Computed values

Task: estimate the transition-state theory on rev-vdW-DF2//r²SCAN+rVV10 result for the reaction C4H12NSi* + H2 → C4H13NSi + H* at a full inhibitor layer of bis(dimethylamino)dimethylsilane (bound by SiMe2(NMe2)2 + H* → SiC4H12N* + C2H7N; 2.1 per nm²) on amorphous SiO2 with 4.1 OH/nm² (1.45 nm² supercell, gas pressure 10 Pa) (remark: r2SCAN+rVV10 missed its lab check on layers' densities and losses; one patch of a glass that a learned potential made; the loss may only thin the layer; the slab has a lower form).
Answer: log10 of the net rate per site in s⁻¹, ignoring competing reactions (150 °C) -26.2, log10 of the net rate per site in s⁻¹, ignoring competing reactions (250 °C) -20.7, log10 of the net rate per site in s⁻¹, ignoring competing reactions (350 °C) -16.9 and log10 of the net rate per site in s⁻¹, ignoring competing reactions (450 °C) -14.2